Task: estimate the harmonic transition-state theory on RPBE//rev-vdW-DF2 result for cyclo[C(C(C)(CH2))CCHC(CH2)CHCH](ads) + O(ads) → cyclo[C(C(C)(CH2))CCC(CH2)CHCH](ads) + OH(ads) on Ru(10-15) (remark: a lower minimum lies just before the saddle).
Answer: log10 of the forward rate constant in site⁻¹ s⁻¹ at 200 °C and unit coverages -2.6, log10 of the forward rate constant in site⁻¹ s⁻¹ at 300 °C and unit coverages 0.2 and log10 of the forward rate constant in site⁻¹ s⁻¹ at 400 °C and unit coverages 2.2

Q: What does harmonic transition-state theory on r2SCAN+rVV10//rev-vdW-DF2 give for the reaction Ir(EtCp)(CO)2* → Ir(cyclo[C(CHCH3)CHCHCHCH])(CO)2* + H* on Ir(111) (remark: the same calculation in rev-vdW-DF2 missed its lab check on barriers)?
A: The log10(kf/s⁻¹) at 200 °C is 8.2, the log10(kf/s⁻¹) at 300 °C is 9.1, the log10(kf/s⁻¹) at 400 °C is 9.7, the log10 of the reverse rate constant in s⁻¹ at 300 °C, per site at unit coverages is 1.2 and the log₁₀ of the surface reaction probability per collision from the gas phase at 300 °C is 0.0.

Q: What does harmonic transition-state theory on optB88-vdW//rev-vdW-DF2 give for *Ti(NH3)Cl4 → *Ti(NH3)Cl3 + *Cl on the N/Ti-terminated TiN(100) facet (remark: the same calculation in rev-vdW-DF2 missed its lab check on barriers)?
A: The log10(kf/s⁻¹) at 200 °C is 2.3, the log10(kf/s⁻¹) at 300 °C is 4.1 and the log10(kf/s⁻¹) at 400 °C is 5.3.

Q: What does harmonic transition-state theory on rev-vdW-DF2 give for the reaction CH3CH2CH3* → CH3CH2CH2* + H* on N-terminated ε-TaN(10-11) (remark: this method missed its lab check on barriers)?
A: The log10(kf/s⁻¹) at 200 °C is 9.4, the log10(kf/s⁻¹) at 300 °C is 9.9, the log10(kf/s⁻¹) at 400 °C is 10.3, the log10 of the reverse rate constant in s⁻¹ at 300 °C, per site at unit coverages is 1.8 and the log₁₀ of the surface reaction probability per collision from the gas phase at 300 °C is -0.5.